Computed values

| formula | system | functional | remark | migration barrier in the easiest direction minus the bulk's, plus the segregation energy [eV] |
|---|---|---|---|---|
| diffusion of the pair of substitutional Zn and a vacancy on Si sites along the coincidence interface of tetragonal MoSi2(110) with Ti-terminated TiN(111) | matched at 4:9 surface cells, rotated by 0.1°, TiN strained by 0.9% and 0.6% | DFT (PBEsol) | the same calculation in r2SCAN missed its lab check; an idealized interface; may be too low, as the bulk's cell is small | -0.26 |